Computed values

compound & space group & theory & result \\
\hline
MgTiIrTl & F-43m & PBEsol & elastic constant C44 50.75 GPa; Poisson's ratio (Hill average) 0.437 \\
MgAgZn$_2$ & P4/mmm, no. 123 & SevenNet-0 (machine-learned potential) & elastic constant C44 9.38 GPa; Poisson's ratio (Hill average) 0.423; longitudinal speed of sound in a polycrystal 3.350 km/s; transverse speed of sound in a polycrystal 1.222 km/s; elastic Debye temperature 161.7 K \\